Simulation summary

According to r²SCAN+rVV10, P2_1/m Nb2Se3(10-1) grown on Fm-3m Xe(110) (remark: this method failed a lab check: work of separation) has a work of interfacial separation of 0.137 J m-2. According to r²SCAN+rVV10, Fm-3m Au(100) grown on R-3m AgScO2(01-12) has a shortest nearest-neighbour distance across the interface of 2.39 Å and an interface dipole Δ of 0.674 eV. According to an optimally tuned hybrid (PBE-based), ilmenite-type LiNbO3 has a tuned fraction of short-range exact exchange of 23.2 % and a Wannier function spread (tuning orbital) of 1.09 Å². According to r²SCAN+rVV10 with HSE06 band edges, F-43m InP(110) on P63/mmc YCuO2(11-22), fit 2 has a valence-band edge of InP above that of YCuO2 of 1.07 eV and a conduction-band edge of InP above that of YCuO2 of -1.48 eV.